{"formula": "monoclinic HfO2", "case": "substitutional Ni on the Hf site, Q = -2, S = 1, ~C1", "xc": "DD-PBE0 on HSE06 geometries", "net spin on all the Hf atoms [electrons]": 0.02, "net spin on all the Ni atoms [electrons]": 1.75, "net spin on all the O atoms [electrons]": 0.23}
{"formula": "diamond cubic Si", "sg": "Fd-3m", "case": "pair made of interstitial O and a substitutional S impurity, q = +2, point group Cs", "xc": "PBEsol at r2SCAN's lattice", "mean distance from O to 2 Si neighbours (for the defect's O, 64-site cell, one k-point) [Å]": 1.632}
{"formula": "CaAg2", "sg": "Imma", "case": "relaxed using the r2SCAN functional, a the shortest axis and c the longest", "xc": "LAK + Boltzmann transport with a constant mean free path", "remark": "the same calculation in r2SCAN missed its lab check", "ordinary weak-field Hall coefficient at 295 K (negative if electron-like) (field along a) [×10⁻¹⁰ m³/C]": -7.37, "ordinary weak-field Hall coefficient at 295 K (negative if electron-like) (field along b) [×10⁻¹⁰ m³/C]": -2.25, "ordinary weak-field Hall coefficient at 295 K (negative if electron-like) (field along c) [×10⁻¹⁰ m³/C]": -2.87, "ordinary weak-field Hall coefficient at 295 K (negative if electron-like) (averaged over directions) [×10⁻¹⁰ m³/C]": -4.16}
{"formula": "bare tungsten(110)", "case": "(diisopropylamino)silane adsorbed, simulation cell cross-section 1.13 nm²", "xc": "rev-vdW-DF2//r2SCAN+rVV10", "remark": "this method missed its lab check on desorption", "molecular adsorption energy (negative if bound) [eV]": -3.17}